Calculated properties

Cd2SeS [Pmn21] / DFT (PBE) / a-axis lattice constant: 4.288 angstrom / lattice parameter b: 8.589 angstrom / lattice parameter c: 6.057 angstrom / volumetric mass density: 5.000 g/cc / average nearest-neighbor distance: 2.598 angstrom / shortest Se nearest-neighbour distance: 2.671 angstrom
TiTa2NbRu4 [#65] / PET-OMAD-S (machine-learned potential) / cell volume per atom: 15 A^3/atom
Sr2AlVO6 [Fm-3m] / DFT (PBEsol) / E_f: -3.0 eV/atom
Co3Pd3Sb2 [#99], lattice parameters set to Co3Ni3Sb2 values / DFT-LDA / average DOS within approximately ±0.2 eV of the Fermi level: 0.685 states/eV per atom / spin polarization P close to the Fermi level: -9.07 % / largest atomic spin magnetic moment: 0.380 μB